Relaxed structures from a DFT study of C on N's site next to Sc on Al's site in AlN (P63mc)

They can include metastable forms and reference structures, such as a clean host or a free molecule. Learned potentials proposed many of the starting structures, and made any amorphous part.

A periodic cell (Al149CN149Sc, charge -1), relaxed in DD-r2SCAN (23.6% exact exchange):
300
Lattice="15.468 0 0 -7.734 13.3956 0 0 0 14.8518" pbc="T T T"
Al 3.134 1.772 0.007
Al 6.198 1.787 0.004
Al 9.267 1.787 0.004
Al 12.331 1.772 0.007
Al -1.556 4.509 0.007
Al 1.554 4.509 0.007
Al 4.636 4.464 0.003
Al 7.732 4.467 0.002
Al 10.829 4.464 0.003
Al 6.187 7.144 0.002
Al 9.278 7.144 0.002
Al -3.102 7.155 0.004
Al 3.099 7.155 0.004
Al -4.636 9.812 0.004
Al -1.548 9.824 0
Al 1.545 9.824 0
Al 4.633 9.812 0.004
Al 7.733 9.827 0.003
Al -6.155 12.474 0.007
Al -0.001 12.503 0
Al 6.152 12.474 0.007
N 3.138 1.781 1.895
N 6.198 1.787 1.895
N 9.267 1.787 1.895
N 12.327 1.781 1.895
N -1.567 4.508 1.895
N 1.564 4.508 1.895
N 4.641 4.466 1.893
N 7.733 4.467 1.893
N 10.824 4.467 1.893
N 6.187 7.144 1.893
N 9.278 7.144 1.893
N -3.102 7.155 1.895
N -0.001 7.155 1.892
N 3.099 7.155 1.894
N -4.636 9.812 1.895
N -1.548 9.824 1.892
N 1.545 9.824 1.892
N 4.633 9.812 1.894
N 7.733 9.821 1.893
N -6.161 12.466 1.895
N -3.086 12.497 1.892
N -0.001 12.502 1.892
N 3.083 12.497 1.892
N 6.159 12.466 1.895
C -0.001 1.786 1.983
Al 1.567 0.881 2.488
Al 4.655 0.89 2.482
Al 7.733 0.892 2.48
Al 10.81 0.89 2.481
Al 13.898 0.881 2.488
Al -0.001 3.597 2.488
Al 3.082 3.566 2.472
Al 6.185 3.572 2.476
Al 9.28 3.572 2.475
Al 12.384 3.566 2.472
Al -1.553 6.267 2.482
Al 1.55 6.267 2.482
Al 4.638 6.251 2.475
Al 7.733 6.251 2.476
Al 10.827 6.251 2.475
Al -3.094 8.931 2.48
Al -0.001 8.934 2.476
Al 3.091 8.931 2.48
Al 6.186 8.932 2.475
Al 9.279 8.932 2.475
Al -4.63 11.597 2.482
Al -1.545 11.608 2.476
Al 1.542 11.608 2.476
Al 4.628 11.597 2.481
Al 7.733 11.622 2.472
N 1.589 0.868 4.401
N 4.654 0.89 4.374
N 7.732 0.891 4.371
N 10.812 0.89 4.374
N 13.876 0.868 4.401
N -0.001 3.623 4.401
N 3.093 3.573 4.371
N 6.188 3.573 4.368
N 9.277 3.573 4.368
N 12.372 3.573 4.371
N -1.553 6.266 4.374
N 1.55 6.266 4.374
N 4.64 6.253 4.368
N 7.733 6.251 4.368
N 10.825 6.253 4.368
N -3.093 8.932 4.371
N -0.002 8.934 4.368
N 3.09 8.932 4.371
N 6.185 8.929 4.368
N 9.28 8.929 4.368
N -4.631 11.599 4.374
N -1.545 11.608 4.368
N 1.542 11.608 4.368
N 4.629 11.599 4.374
N 7.733 11.609 4.371
Al -0.001 1.786 4.841
Al 4.638 4.465 4.947
Al 10.827 4.465 4.947
Al 7.733 9.825 4.947
Al 3.102 1.783 4.957
Al 6.19 1.787 4.953
Al 9.276 1.787 4.953
Al 12.363 1.783 4.957
Al -1.55 4.475 4.957
Al 1.548 4.475 4.957
Al 7.733 4.466 4.95
Al -3.097 7.148 4.953
Al -0.001 7.148 4.952
Al 3.095 7.147 4.953
Al 6.186 7.144 4.95
Al 9.279 7.144 4.95
Al -4.64 9.82 4.953
Al -1.548 9.824 4.953
Al 1.545 9.824 4.953
Al 4.638 9.82 4.953
Al -6.181 12.496 4.957
Al -3.092 12.501 4.952
Al -0.002 12.502 4.952
Al 3.089 12.501 4.952
Al 6.179 12.496 4.957
N -0.001 1.786 6.799
N 6.189 1.788 6.844
N 9.276 1.788 6.844
N 12.364 1.789 6.85
N 4.644 4.468 6.839
N 7.733 4.467 6.842
N 10.821 4.468 6.839
N -3.098 7.147 6.844
N -0.001 7.148 6.843
N 3.095 7.146 6.844
N 6.187 7.144 6.842
N 9.278 7.144 6.842
N -4.641 9.82 6.844
N -1.548 9.824 6.844
N 1.545 9.824 6.844
N 4.639 9.82 6.844
N 7.733 9.818 6.839
N -3.092 12.501 6.843
N -0.002 12.502 6.844
N 3.089 12.501 6.843
N 6.184 12.493 6.85
N 3.101 1.789 6.85
N -1.555 4.472 6.85
N 1.553 4.472 6.85
N -6.186 12.493 6.85
Al 1.536 0.899 7.401
Al 4.642 0.892 7.424
Al 7.732 0.893 7.427
Al 10.823 0.892 7.424
Al 13.93 0.899 7.401
Al -0.001 3.561 7.401
Al 3.097 3.575 7.421
Al 6.186 3.573 7.425
Al 9.279 3.574 7.425
Al 12.369 3.575 7.421
Al -1.549 6.254 7.424
Al 1.546 6.254 7.424
Al 4.64 6.251 7.425
Al 7.733 6.251 7.426
Al 10.825 6.251 7.425
Al -3.095 8.931 7.427
Al -0.002 8.931 7.427
Al 3.092 8.93 7.427
Al 6.187 8.93 7.425
Al 9.279 8.93 7.425
Al -4.639 11.608 7.424
Al -1.548 11.609 7.427
Al 1.545 11.609 7.427
Al 4.637 11.608 7.424
Al 7.733 11.605 7.421
N 1.542 0.895 9.309
N 4.645 0.89 9.312
N 7.733 0.892 9.316
N 10.82 0.89 9.312
N 13.923 0.895 9.309
N -0.001 3.568 9.309
N 3.099 3.576 9.307
N 6.187 3.573 9.316
N 9.278 3.573 9.316
N 12.366 3.576 9.307
N -1.548 6.258 9.312
N 1.546 6.258 9.312
N 4.64 6.252 9.316
N 7.733 6.251 9.317
N 10.825 6.252 9.316
N -3.094 8.931 9.316
N -0.001 8.932 9.317
N 3.091 8.931 9.316
N 6.186 8.929 9.316
N 9.279 8.929 9.316
N -4.636 11.606 9.312
N -1.547 11.609 9.317
N 1.544 11.609 9.317
N 4.633 11.606 9.312
N 7.733 11.602 9.307
Al -0.001 1.786 9.911
Al 3.096 1.789 9.882
Al 6.187 1.787 9.899
Al 9.278 1.787 9.899
Al 12.369 1.789 9.882
Al -1.552 4.468 9.882
Al 1.55 4.468 9.882
Al 4.64 4.466 9.902
Al 7.732 4.465 9.902
Al 10.825 4.466 9.902
Al -3.096 7.145 9.899
Al -0.001 7.145 9.9
Al 3.093 7.145 9.899
Al 6.186 7.144 9.902
Al 9.279 7.144 9.902
Al -4.642 9.823 9.899
Al -1.548 9.824 9.902
Al 1.545 9.823 9.902
Al 4.639 9.823 9.899
Al 7.733 9.823 9.902
Al -6.188 12.498 9.882
Al -3.094 12.503 9.9
Al -0.001 12.503 9.902
Al 3.092 12.502 9.9
Al 6.186 12.498 9.882
N -0.001 1.786 11.832
N 3.11 1.793 11.764
N 6.191 1.789 11.787
N 9.274 1.789 11.787
N 12.355 1.793 11.764
N -1.563 4.477 11.764
N 1.56 4.477 11.764
N 4.642 4.467 11.792
N 7.732 4.466 11.792
N 10.823 4.467 11.792
N -3.099 7.148 11.787
N -0.001 7.146 11.79
N 3.097 7.147 11.787
N 6.187 7.144 11.792
N 9.279 7.144 11.792
N -4.641 9.818 11.787
N -1.548 9.824 11.791
N 1.545 9.823 11.791
N 4.639 9.818 11.787
N 7.733 9.82 11.792
N -6.185 12.484 11.764
N -3.094 12.502 11.79
N -0.002 12.503 11.791
N 3.091 12.502 11.79
N 6.183 12.484 11.764
Al 1.586 0.87 12.348
Al 13.88 0.87 12.348
Al -0.001 3.619 12.348
Al 4.645 0.895 12.375
Al 7.733 0.894 12.376
Al 10.82 0.895 12.375
Al 3.09 3.571 12.371
Al 6.186 3.572 12.378
Al 9.279 3.572 12.377
Al 12.375 3.571 12.371
Al -1.552 6.256 12.375
Al 1.55 6.256 12.375
Al 4.639 6.252 12.378
Al 7.733 6.251 12.377
Al 10.826 6.252 12.378
Al -3.096 8.93 12.376
Al -0.001 8.931 12.378
Al 3.093 8.93 12.376
Al 6.186 8.93 12.377
Al 9.28 8.931 12.378
Al -4.64 11.604 12.375
Al -1.548 11.61 12.378
Al 1.545 11.61 12.378
Al 4.637 11.604 12.375
Al 7.733 11.612 12.371
N 1.708 0.799 14.199
N 13.757 0.799 14.199
N -0.001 3.76 14.199
N 4.679 0.889 14.262
N 7.733 0.892 14.265
N 10.786 0.889 14.262
N 3.089 3.571 14.266
N 6.188 3.574 14.269
N 9.277 3.574 14.269
N 12.376 3.571 14.266
N -1.564 6.288 14.262
N 1.562 6.288 14.262
N 4.641 6.252 14.269
N 7.733 6.251 14.268
N 10.824 6.253 14.269
N -3.093 8.932 14.265
N -0.001 8.937 14.266
N 3.091 8.931 14.265
N 6.186 8.928 14.269
N 9.279 8.928 14.269
N -4.618 11.577 14.262
N -1.543 11.607 14.266
N 1.54 11.606 14.266
N 4.615 11.577 14.262
N 7.733 11.613 14.266
Sc -0.001 1.786 14.776
Al -0.001 7.151 14.85
Al -3.089 12.5 14.85
Al 3.087 12.5 14.849

A periodic cell (Al149CN149Sc, net moment 1 μB), relaxed in r2SCAN:
300
Lattice="15.5355 0 0 -7.7677 13.4541 0 0 0 14.9367" pbc="T T T"
Al 3.157 1.786 0
Al 6.228 1.795 0.002
Al 9.305 1.795 0.002
Al 12.376 1.786 0
Al -1.573 4.534 0
Al 1.57 4.533 0
Al 4.663 4.487 0.002
Al 7.766 4.487 0.002
Al 10.87 4.487 0.002
Al -3.117 7.188 0.002
Al 3.114 7.188 0.002
Al 6.215 7.174 0.002
Al 9.318 7.174 0.002
Al -4.656 9.853 0.002
Al -1.555 9.867 -0.001
Al 1.552 9.867 -0.001
Al 4.653 9.853 0.002
Al 7.766 9.862 0.002
Al -6.183 12.517 0
Al 6.18 12.517 0
Al -0.001 12.557 -0.001
N 3.153 1.791 1.9
N 6.226 1.797 1.902
N 9.307 1.797 1.902
N 12.38 1.791 1.9
N -1.576 4.527 1.9
N 1.573 4.527 1.9
N 4.662 4.487 1.902
N 7.766 4.487 1.902
N 10.87 4.487 1.902
N -3.117 7.186 1.902
N -0.001 7.184 1.902
N 3.114 7.186 1.902
N 6.215 7.175 1.902
N 9.318 7.175 1.902
N -4.658 9.854 1.902
N -1.555 9.866 1.901
N 1.552 9.866 1.901
N 4.655 9.854 1.902
N 7.766 9.863 1.902
N -6.19 12.518 1.9
N 6.187 12.518 1.9
N -3.101 12.553 1.902
N -0.001 12.557 1.901
N 3.098 12.553 1.902
C -0.001 1.794 2.106
Al 1.644 0.844 2.511
Al 13.889 0.844 2.511
Al 4.687 0.893 2.495
Al 7.766 0.896 2.495
Al 10.845 0.893 2.495
Al 3.106 3.588 2.489
Al 6.215 3.589 2.491
Al 9.318 3.589 2.491
Al 12.427 3.588 2.489
Al -0.001 3.694 2.511
Al -1.565 6.305 2.495
Al 1.562 6.305 2.495
Al 4.661 6.28 2.491
Al 7.766 6.279 2.491
Al 10.871 6.28 2.491
Al -3.107 8.97 2.495
Al -0.001 8.975 2.491
Al 3.104 8.97 2.495
Al 6.213 8.967 2.491
Al 9.32 8.967 2.491
Al -4.644 11.638 2.495
Al 4.641 11.638 2.495
Al -1.55 11.658 2.491
Al 1.548 11.658 2.491
Al 7.766 11.66 2.489
N 1.575 0.884 4.412
N 4.667 0.895 4.395
N 7.766 0.895 4.394
N 10.866 0.895 4.395
N 13.958 0.884 4.412
N -0.001 3.614 4.412
N 3.106 3.588 4.393
N 6.214 3.588 4.391
N 9.319 3.588 4.391
N 12.427 3.588 4.393
N -1.557 6.286 4.395
N 1.554 6.286 4.395
N 4.66 6.28 4.391
N 7.766 6.279 4.391
N 10.873 6.28 4.391
N -3.107 8.97 4.394
N -0.001 8.972 4.391
N 3.104 8.97 4.394
N 6.212 8.969 4.391
N 9.321 8.969 4.391
N -4.656 11.655 4.395
N -1.553 11.659 4.391
N 1.55 11.659 4.391
N 4.654 11.655 4.395
N 7.766 11.661 4.393
Al -0.001 1.794 4.949
Al 3.118 1.797 4.99
Al 6.217 1.795 4.984
Al 9.316 1.795 4.984
Al 12.415 1.797 4.99
Al -1.563 4.494 4.99
Al 1.561 4.494 4.99
Al 4.661 4.486 4.979
Al 7.766 4.486 4.981
Al 10.872 4.486 4.979
Al -3.111 7.179 4.984
Al -0.001 7.18 4.983
Al 3.109 7.179 4.984
Al 6.214 7.175 4.98
Al 9.319 7.175 4.98
Al -4.661 9.863 4.984
Al -1.554 9.867 4.982
Al 1.551 9.867 4.982
Al 4.658 9.863 4.984
Al 7.766 9.864 4.979
Al -6.212 12.545 4.99
Al 6.209 12.545 4.99
Al -3.105 12.555 4.983
Al -0.001 12.556 4.982
Al 3.102 12.555 4.983
N -0.001 1.794 6.865
N 3.108 1.795 6.888
N 6.214 1.795 6.882
N 9.319 1.795 6.882
N 12.424 1.795 6.888
N -1.557 4.487 6.888
N 1.554 4.487 6.888
N 4.661 4.486 6.878
N 7.766 4.485 6.88
N 10.872 4.486 6.878
N -3.11 7.176 6.882
N -0.001 7.177 6.881
N 3.107 7.176 6.882
N 6.213 7.175 6.88
N 9.319 7.175 6.88
N -4.662 9.865 6.882
N -1.555 9.867 6.881
N 1.552 9.867 6.881
N 4.66 9.865 6.882
N 7.766 9.865 6.878
N -6.215 12.555 6.888
N -3.107 12.557 6.881
N -0.001 12.557 6.881
N 3.104 12.557 6.881
N 6.212 12.555 6.888
Al 1.548 0.899 7.468
Al 4.662 0.896 7.471
Al 7.766 0.897 7.47
Al 10.87 0.896 7.471
Al 13.985 0.899 7.468
Al -0.001 3.583 7.468
Al 3.109 3.59 7.471
Al 6.213 3.589 7.47
Al 9.319 3.589 7.47
Al 12.423 3.59 7.471
Al -1.555 6.282 7.471
Al 1.552 6.282 7.471
Al 4.661 6.279 7.47
Al 7.766 6.279 7.47
Al 10.872 6.279 7.47
Al -3.108 8.97 7.47
Al -0.001 8.971 7.471
Al 3.105 8.97 7.47
Al 6.213 8.968 7.47
Al 9.319 8.968 7.47
Al -4.659 11.658 7.471
Al -1.554 11.66 7.471
Al 1.551 11.66 7.471
Al 4.657 11.658 7.471
Al 7.766 11.656 7.471
N 1.548 0.899 9.377
N 4.662 0.896 9.368
N 7.766 0.896 9.368
N 10.871 0.896 9.368
N 13.984 0.899 9.377
N -0.001 3.584 9.377
N 3.109 3.59 9.367
N 6.213 3.589 9.369
N 9.319 3.589 9.369
N 12.423 3.59 9.367
N -1.555 6.282 9.368
N 1.552 6.282 9.368
N 4.66 6.279 9.369
N 7.766 6.279 9.369
N 10.872 6.279 9.369
N -3.108 8.97 9.368
N -0.001 8.971 9.369
N 3.105 8.97 9.368
N 6.213 8.969 9.369
N 9.319 8.969 9.369
N -4.659 11.659 9.368
N -1.554 11.66 9.369
N 1.551 11.66 9.369
N 4.656 11.659 9.368
N 7.766 11.656 9.367
Al -0.001 1.794 9.981
Al 3.111 1.796 9.952
Al 6.215 1.795 9.957
Al 9.318 1.795 9.957
Al 12.422 1.796 9.952
Al -1.559 4.488 9.952
Al 1.557 4.488 9.952
Al 4.661 4.486 9.96
Al 7.766 4.485 9.959
Al 10.871 4.486 9.96
Al -3.11 7.177 9.957
Al -0.001 7.177 9.958
Al 3.107 7.177 9.957
Al 6.213 7.175 9.959
Al 9.319 7.175 9.959
Al -4.662 9.865 9.957
Al -1.555 9.867 9.958
Al 1.552 9.867 9.958
Al 4.659 9.865 9.957
Al 7.766 9.864 9.96
Al -6.215 12.552 9.952
Al -3.107 12.557 9.958
Al -0.001 12.557 9.958
Al 3.104 12.557 9.958
Al 6.212 12.552 9.952
N 3.119 1.799 11.847
N 12.414 1.799 11.847
N -1.566 4.494 11.847
N 1.563 4.494 11.847
N -6.213 12.543 11.847
N 6.21 12.543 11.847
N -0.001 1.794 11.912
N 6.217 1.796 11.854
N 9.316 1.796 11.854
N 4.662 4.486 11.86
N 7.766 4.486 11.858
N 10.871 4.486 11.86
N -3.113 7.178 11.854
N -0.001 7.178 11.857
N 3.11 7.178 11.854
N 6.214 7.175 11.858
N 9.319 7.175 11.858
N -4.662 9.862 11.854
N -1.555 9.866 11.857
N 1.552 9.866 11.857
N 4.659 9.862 11.854
N 7.766 9.864 11.86
N -3.107 12.556 11.857
N -0.001 12.557 11.857
N 3.104 12.556 11.857
Al 1.586 0.878 12.434
Al 4.669 0.896 12.445
Al 7.766 0.897 12.446
Al 10.864 0.896 12.445
Al 13.947 0.878 12.434
Al -0.001 3.627 12.434
Al 3.108 3.589 12.445
Al 6.214 3.588 12.448
Al 9.318 3.588 12.448
Al 12.425 3.589 12.445
Al -1.559 6.288 12.445
Al 1.556 6.288 12.445
Al 4.66 6.28 12.448
Al 7.766 6.279 12.448
Al 10.872 6.28 12.448
Al -3.108 8.97 12.446
Al -0.001 8.972 12.447
Al 3.106 8.97 12.446
Al 6.212 8.968 12.448
Al 9.32 8.968 12.448
Al -4.656 11.652 12.445
Al -1.553 11.659 12.447
Al 1.55 11.659 12.447
Al 4.654 11.652 12.445
Al 7.766 11.658 12.445
N 1.686 0.82 14.311
N 13.847 0.82 14.311
N 4.696 0.891 14.342
N 7.766 0.895 14.344
N 10.837 0.891 14.342
N 6.215 3.589 14.349
N 9.318 3.589 14.349
N -0.001 3.743 14.311
N -1.568 6.314 14.342
N 1.566 6.314 14.342
N 4.661 6.28 14.349
N 7.766 6.279 14.348
N 10.871 6.28 14.349
N -3.106 8.971 14.344
N -0.001 8.976 14.346
N 3.104 8.971 14.344
N 6.213 8.967 14.349
N 9.32 8.967 14.349
N -4.639 11.631 14.342
N 4.636 11.632 14.342
N -1.549 11.657 14.346
N 1.547 11.657 14.346
N 3.106 3.588 14.351
N 12.427 3.588 14.351
N 7.766 11.66 14.351
Sc -0.001 1.794 14.929
Al -0.001 7.186 14.934
Al -3.099 12.552 14.934
Al 3.097 12.552 14.934

A periodic cell (Al149CN149Sc, charge -1), relaxed in r2SCAN:
300
Lattice="15.5355 0 0 -7.7677 13.4541 0 0 0 14.9367" pbc="T T T"
Al 3.147 1.78 0.008
Al 6.225 1.795 0.005
Al 9.307 1.795 0.005
Al 12.386 1.78 0.008
Al -1.563 4.527 0.008
Al 1.56 4.527 0.008
Al 4.657 4.484 0.004
Al 7.766 4.487 0.003
Al 10.876 4.484 0.004
Al -3.115 7.186 0.005
Al -0.001 7.182 -0.001
Al 3.113 7.186 0.005
Al 6.214 7.175 0.003
Al 9.318 7.175 0.003
Al -4.656 9.855 0.005
Al -1.555 9.866 0.001
Al 1.552 9.866 0.001
Al 4.654 9.855 0.005
Al 7.766 9.869 0.004
Al -6.183 12.529 0.008
Al 6.18 12.529 0.008
Al -3.103 12.554 -0.001
Al -0.001 12.557 0.001
Al 3.1 12.554 -0.001
N 3.151 1.789 1.905
N 6.225 1.795 1.904
N 9.307 1.795 1.904
N 12.382 1.789 1.905
N -1.573 4.526 1.905
N 1.571 4.526 1.905
N 4.661 4.486 1.903
N 7.766 4.486 1.903
N 10.871 4.486 1.903
N -3.115 7.186 1.904
N -0.001 7.186 1.902
N 3.113 7.186 1.904
N 6.214 7.175 1.903
N 9.319 7.175 1.903
N -4.656 9.855 1.904
N -1.555 9.867 1.902
N 1.552 9.867 1.902
N 4.654 9.855 1.904
N 7.766 9.864 1.903
N -6.189 12.521 1.905
N 6.186 12.521 1.905
N -3.1 12.552 1.902
N -0.001 12.557 1.902
N 3.097 12.552 1.902
C -0.001 1.794 1.991
Al 1.573 0.885 2.501
Al 4.675 0.894 2.496
Al 7.766 0.896 2.495
Al 10.857 0.894 2.496
Al 13.96 0.885 2.501
Al -0.001 3.612 2.501
Al 3.096 3.582 2.487
Al 6.212 3.588 2.49
Al 9.321 3.588 2.49
Al 12.437 3.582 2.487
Al -1.56 6.294 2.496
Al 1.557 6.294 2.496
Al 4.659 6.278 2.49
Al 7.766 6.279 2.491
Al 10.874 6.278 2.49
Al -3.107 8.97 2.495
Al -0.001 8.973 2.491
Al 3.105 8.97 2.495
Al 6.213 8.971 2.49
Al 9.32 8.971 2.49
Al -4.651 11.648 2.496
Al 4.648 11.648 2.496
Al -1.552 11.659 2.491
Al 1.549 11.659 2.491
Al 7.766 11.672 2.487
N 1.595 0.872 4.424
N 4.674 0.894 4.398
N 7.766 0.895 4.395
N 10.859 0.894 4.397
N 13.938 0.872 4.424
N -0.001 3.638 4.424
N 3.106 3.588 4.395
N 6.215 3.588 4.392
N 9.318 3.588 4.392
N 12.426 3.588 4.395
N -1.559 6.293 4.398
N 1.557 6.293 4.398
N 4.66 6.28 4.392
N 7.766 6.279 4.392
N 10.872 6.28 4.392
N -3.107 8.971 4.395
N -0.001 8.973 4.392
N 3.104 8.971 4.395
N 6.212 8.968 4.392
N 9.321 8.968 4.392
N -4.652 11.65 4.398
N 4.649 11.65 4.397
N -1.552 11.659 4.392
N 1.549 11.659 4.392
N 7.766 11.66 4.394
Al -0.001 1.794 4.873
Al 3.115 1.791 4.986
Al 6.217 1.795 4.982
Al 9.316 1.795 4.982
Al 12.418 1.791 4.986
Al -1.557 4.495 4.986
Al 1.554 4.494 4.986
Al 4.658 4.484 4.976
Al 7.766 4.485 4.979
Al 10.875 4.484 4.976
Al -3.111 7.179 4.982
Al -0.001 7.179 4.981
Al 3.108 7.179 4.982
Al 6.213 7.175 4.979
Al 9.32 7.175 4.979
Al -4.661 9.863 4.982
Al -1.554 9.867 4.982
Al 1.551 9.867 4.982
Al 4.658 9.863 4.982
Al 7.766 9.868 4.976
Al -6.208 12.551 4.986
Al -3.106 12.556 4.981
Al -0.001 12.557 4.982
Al 3.103 12.556 4.981
Al 6.206 12.551 4.986
N -0.001 1.794 6.838
N 3.115 1.797 6.888
N 6.216 1.796 6.882
N 9.317 1.796 6.882
N 12.418 1.797 6.888
N -1.562 4.491 6.888
N 1.559 4.491 6.888
N 4.664 4.488 6.877
N 7.766 4.486 6.88
N 10.869 4.488 6.877
N -3.112 7.178 6.882
N -0.001 7.179 6.881
N 3.109 7.178 6.882
N 6.214 7.175 6.88
N 9.319 7.175 6.88
N -4.662 9.863 6.882
N -1.555 9.867 6.882
N 1.552 9.867 6.882
N 4.659 9.863 6.882
N 7.766 9.861 6.877
N -6.214 12.548 6.888
N 6.211 12.548 6.888
N -3.105 12.556 6.881
N -0.001 12.557 6.882
N 3.103 12.556 6.881
Al 1.543 0.903 7.444
Al 13.99 0.903 7.444
Al -0.001 3.577 7.444
Al 4.662 0.896 7.467
Al 7.766 0.897 7.47
Al 10.871 0.896 7.467
Al 3.11 3.59 7.464
Al 6.213 3.589 7.468
Al 9.319 3.589 7.468
Al 12.423 3.59 7.464
Al -1.556 6.282 7.467
Al 1.553 6.281 7.467
Al 4.661 6.278 7.468
Al 7.766 6.279 7.469
Al 10.872 6.279 7.468
Al -3.109 8.97 7.47
Al -0.001 8.97 7.471
Al 3.106 8.969 7.47
Al 6.214 8.969 7.468
Al 9.319 8.969 7.468
Al -4.66 11.658 7.467
Al -1.554 11.66 7.471
Al 1.552 11.66 7.471
Al 4.657 11.658 7.467
Al 7.766 11.655 7.464
N 1.549 0.899 9.361
N 4.665 0.894 9.364
N 7.766 0.896 9.368
N 10.868 0.894 9.364
N 13.984 0.899 9.361
N -0.001 3.584 9.361
N 3.112 3.592 9.36
N 6.214 3.589 9.368
N 9.319 3.589 9.368
N 12.42 3.592 9.36
N -1.555 6.285 9.364
N 1.552 6.285 9.364
N 4.661 6.279 9.368
N 7.766 6.279 9.369
N 10.872 6.279 9.368
N -3.108 8.97 9.368
N -0.001 8.971 9.37
N 3.105 8.97 9.368
N 6.213 8.968 9.368
N 9.32 8.968 9.368
N -4.656 11.657 9.364
N -1.553 11.66 9.37
N 1.551 11.66 9.37
N 4.654 11.657 9.364
N 7.766 11.653 9.36
Al 3.11 1.796 9.94
Al 12.423 1.797 9.94
Al -1.559 4.487 9.94
Al 1.556 4.487 9.94
Al -6.216 12.553 9.94
Al 6.213 12.553 9.94
Al -0.001 1.794 9.968
Al 6.214 1.794 9.957
Al 9.319 1.794 9.957
Al 4.66 4.485 9.959
Al 7.766 4.485 9.959
Al 10.873 4.485 9.959
Al -3.109 7.176 9.957
Al -0.001 7.176 9.957
Al 3.106 7.176 9.957
Al 6.213 7.176 9.959
Al 9.32 7.176 9.959
Al -4.662 9.866 9.957
Al -1.555 9.866 9.959
Al 1.552 9.866 9.959
Al 4.659 9.866 9.957
Al 7.766 9.866 9.959
Al -3.108 12.557 9.958
Al -0.001 12.557 9.959
Al 3.105 12.557 9.957
N 3.123 1.801 11.831
N 12.41 1.801 11.831
N -1.569 4.497 11.831
N 1.567 4.497 11.831
N -6.213 12.539 11.831
N 6.21 12.539 11.831
N -0.001 1.794 11.896
N 6.217 1.796 11.854
N 9.315 1.796 11.854
N 4.662 4.487 11.859
N 7.766 4.486 11.859
N 10.87 4.487 11.859
N -3.113 7.179 11.854
N -0.001 7.177 11.856
N 3.11 7.179 11.854
N 6.214 7.175 11.859
N 9.319 7.175 11.859
N -4.662 9.861 11.854
N -1.555 9.866 11.858
N 1.552 9.866 11.858
N 4.659 9.861 11.854
N 7.766 9.863 11.859
N -3.107 12.557 11.856
N -0.001 12.557 11.858
N 3.105 12.557 11.856
Al 1.591 0.875 12.421
Al 4.665 0.899 12.447
Al 7.766 0.898 12.448
Al 10.868 0.899 12.447
Al 13.942 0.875 12.421
Al -0.001 3.633 12.421
Al 3.104 3.587 12.443
Al 6.213 3.588 12.449
Al 9.32 3.588 12.449
Al 12.429 3.587 12.443
Al -1.559 6.283 12.447
Al 1.556 6.283 12.447
Al 4.659 6.279 12.449
Al 7.766 6.279 12.449
Al 10.874 6.279 12.449
Al -3.109 8.969 12.448
Al -0.001 8.97 12.449
Al 3.106 8.969 12.448
Al 6.213 8.969 12.449
Al 9.32 8.97 12.449
Al -4.66 11.655 12.447
Al -1.555 11.66 12.449
Al 1.552 11.66 12.449
Al 4.658 11.655 12.447
Al 7.766 11.663 12.443
N 1.715 0.803 14.28
N 13.818 0.803 14.28
N 4.699 0.893 14.343
N 7.766 0.895 14.346
N 10.834 0.893 14.343
N 3.103 3.587 14.347
N 6.215 3.59 14.349
N 9.318 3.59 14.349
N 12.429 3.587 14.347
N -0.001 3.776 14.28
N -1.571 6.315 14.343
N 1.568 6.315 14.343
N 4.662 6.28 14.349
N 7.766 6.279 14.348
N 10.871 6.28 14.35
N -3.107 8.97 14.346
N -0.001 8.976 14.347
N 3.104 8.97 14.346
N 6.213 8.967 14.349
N 9.32 8.967 14.349
N -4.639 11.628 14.343
N 4.636 11.628 14.343
N -1.549 11.657 14.347
N 1.547 11.657 14.347
N 7.766 11.663 14.347
Sc -0.001 1.794 14.863
